Calculations on Sn₃GeSi₂N₈ (Pm) (+3% biaxial strain in the (001) plane, other dimensions held) with MACE-MPA-0 (machine-learned potential) yield a total energy per atom referenced to zero strain of 22.49 meV/atom and an avg. in-plane stress (+ = tension) of 8.074 GPa.

With PET-MAD-S 1.6 (machine-learned potential), we obtain for CaAgAs (P-62m) a lowest zone-center optical phonon frequency (negative if imaginary) of 73.39 cm-1.

With GLLB-SC, we obtain for strontium zirconium tin oxide (Sr₂ZrSnO₆) (I4/m) (-2.4% biaxial strain in the (100) plane) a calculated minimum direct energy gap of 7.341 eV.

With DFT-PBEsol, we obtain for hexagonal MnPtGa (no spin) a calculated band gap of 0.00 eV.

Calculations on B2 FeCo (Pm-3m) with PET-OMat-S (machine-learned potential) yield a G_VRH of 78.63 GPa, an E_Hill of 205.7 GPa, an elastic constant C11 of 232.4 GPa, an elastic constant C12 of 151.6 GPa, an elastic constant C44 of 122.5 GPa and a Poisson's ratio (Voigt–Reuss–Hill average) of 0.308.

With optB88-vdW, we obtain for ZrP (Fm-3m) (at 2.5 GPa) a density of states within about 0.2 eV of the Fermi energy of 0.460 states/eV per atom and a Fermi-surface average of vF of 7.915 10⁵ m/s.

With PET-OMat-S (machine-learned potential), we obtain for ordered Ta₀.₅Nb₀.₅N (Imm2) a volume of 11.0 Å^3/atom.

With DFT-PBEsol, we obtain for InGaPSb (Pmm2) (-2.4% biaxial strain in the (001) plane) (remark: without LO-TO splitting) a highest-frequency Γ mode without LO–TO splitting of 318 cm-1.

With DFT-r2SCAN, we obtain for B2CoNi (P4/mmm) a net spin moment of 0.21 Bohr magnetons per atom.

With DFT-r2SCAN, we obtain for Cs2YAgF6 (Fm-3m) a volume of 19.6 Å^3/atom.

With DFT-PBE, we obtain for Pt2CoIrSi8 (R3m) a calculated band gap of 0.00 eV.

With HSE06@PBE, we obtain for Ga₅AlPAs₅ (P3m1) (+1.5% uniaxial strain along [1-100], other dimensions held) a calculated band gap of 1.06 eV.

With MACE-MPA-0 (machine-learned potential), we obtain for scandium lutetium aluminum oxide (Sc₂LuAlO₆) (R3) a G_VRH of 85.51 GPa, an E_Hill of 221.3 GPa, an elastic constant C11 of 312.5 GPa, an elastic constant C12 of 143.1 GPa, an elastic constant C13 of 108.6 GPa and an elastic constant C33 of 274.7 GPa.

With PET-OMat-S (machine-learned potential), we obtain for IrNiSi (P63/mmc) a heat of formation of -0.45 eV per atom.

With PET-OMat-S (machine-learned potential), we obtain for HfTiGeSi3 (C2) a lowest zone-center optical phonon frequency (negative if imaginary) of 127.1 cm-1.

With AM05, we obtain for MnRuCo₂Pt₂Ni₂ (P4/mmm) a net spin moment of 1.09 Bohr magnetons per atom.

Calculations on Hf4Si3Ge (Cmmm) with DFT (LDA) yield a volume of 16.9 Å^3/atom.

With DFT-PBEsol, we obtain for intermetallic HfMn₆Sn₆ (P6/mmm) (spins ferromagnetic) a calculated band gap of 0.00 eV.

Calculations on Pd3Cd3Bi2 (Pm) with AM05 yield a Fermi-level density of states of 0.442 states/eV per atom.

Calculations on scandium yttrium nitride (Sc₄YN₅) (C2/m) with DFT-PBE yield a crystallographic density Dx of 4.613 g/cc, a mean NN distance of 2.240 angstrom, an a-axis length of 10.79 angstrom, a lattice parameter b of 3.253 angstrom, a c-axis length of 7.981 angstrom and an angle between the a and c axes of the conventional cell of 119.5 deg.

Calculations on Ge2NF (Aem2) (at 3 GPa) with DFT-PBEsol yield a calculated minimum direct energy gap of 0.423 eV.

Calculations on ZnGa2GeO6 (P-6m2) with DFT-r2SCAN yield a density of states within about 0.2 eV of the Fermi energy of 0.064 states/eV per atom.

Calculations on InPN₂ (P3m1) (on the lattice of InBN2) with DFT-PBEsol yield a mean NN distance of 1.771 angstrom and an average P-site bond length (first coordination sphere) of 1.613 angstrom.

Calculations on ScFeGe (P-62m) with SevenNet-0 (machine-learned potential) yield a volume of 16.0 Å^3/atom.

Calculations on chalcopyrite LiInTe₂ with DFT-PBEsol yield a hole effective mass (harmonic mean over directions) of 0.336 m₀.

Calculations on ordered PbS₀.₅Se₀.₅ (R3̄m) with RPBE (remark: doubtful: it includes the strain energy of another functional's geometry) yield a heat of formation of -0.55 eV per atom.

Calculations on hcp Mg (at 0.5 GPa) with RPBE (remark: doubtful) yield a Fermi-surface average of vF of 9.128 10⁵ m/s.

Calculations on zinc tin nitride (ZnSnN₂) (P6̄m2) with r2SCAN+D3(BJ)-ATM yield a heat of formation of 0.71 eV per atom.

Calculations on intermetallic MoAg₆ (Fm3̄m) (-1.5% uniaxial strain along [111]) with MACE-MPA-0 (machine-learned potential) yield a volume of 19.5 Å^3/atom.

Calculations on SnSi3C4 (P-43m) (-2.4% uniaxial strain along [111]) with DFT (LDA) yield a volume of 11.1 Å^3/atom.

With DFT-PBEsol, we obtain for manganese iron silicide (Mn₃FeSi₄) (R3) (+1.5% shear strain between [1-100] and [11-20]) a mean NN distance of 2.258 angstrom, a shortest center-to-vertex distance in the Si coordination polyhedron of 2.244 angstrom and a distance from silicon to the furthest atom in its first coordination sphere of 2.788 angstrom.

Calculations on CsVO₂F₂ (Pnma) with PBE+U yield a net spin moment of 0.00 Bohr magnetons per atom.